DFT-r2SCAN run on tetragonal InCo5Sc2B2 in P4/mbm finished: Co–B nearest-neighbor distance = 2.05 Å, Sc–B nearest-neighbor distance = 2.58 Å, Co–In nearest-neighbor distance = 2.62 Å
DFT-r2SCAN run on LaIr4Zn8 in I4/mmm finished: Ir–Zn nearest-neighbor distance = 2.57 Å, first-neighbor distance r(Zn–Zn) = 2.68 Å, La–Zn nearest-neighbor distance = 2.94 Å
DFT-r2SCAN run on monoclinic Zr2Te in C2/m finished: first-neighbor distance r(Zr–Zr) = 2.90 Å, Zr–Te nearest-neighbor distance = 2.96 Å
r2SCAN+rVV10 run on orthorhombic PaScNaSe4 in Imma finished: Sc–Se nearest-neighbor distance = 2.72 Å, Na–Se nearest-neighbor distance = 2.78 Å, Pa–Se nearest-neighbor distance = 2.85 Å